Crystal, Symmetry, System, Method, Remark, Total magnetic moment per atom [μB/atom]
monoclinic MnFeB8, P2/m, "(1 1 0) slab, 7.5-Å-thick slab", r2SCAN, -, 0.1
tetragonal CaMnBi2, P4/nmm, "(1 0 0) slab, 9.1-Å-thick slab", r2SCAN, not the ground state, 1.0